Computed values

## CaO$_6$PdSe (space group P312), conduction-band electrons
r²SCAN+SOC results
Seebeck coefficient at 900 K (doping 1e+18 per cm³): -832 μV/K
Seebeck coefficient at 900 K (doping 1e+19 per cm³): -634 μV/K
Seebeck coefficient at 900 K (doping 1e+20 per cm³): -435 μV/K
Seebeck coefficient at 900 K (doping 1e+21 per cm³): -237 μV/K

## ordered CuIn$_{0.5}$Ga$_{0.5}$S$_2$ (space group I-4), holes
r²SCAN+SOC results
remark: The undoped crystal's own electrons and holes change the coefficient by 10 μV/K or more up to 10¹⁹ per cm³ at 900 K, and the second set's often at heavier doping and lower temperature too. Those values hang on the gap, and on giving electrons and holes the same relaxation time. r2SCAN usually makes a gap too narrow. HSE06 gives these bands a gap of 1.67 eV
Seebeck coefficient at 300 K (doping 1e+18 per cm³): 601 μV/K
Seebeck coefficient at 300 K (doping 1e+19 per cm³): 406 μV/K
Seebeck coefficient at 300 K (doping 1e+20 per cm³): 228 μV/K
Seebeck coefficient at 300 K (doping 1e+21 per cm³): 87 μV/K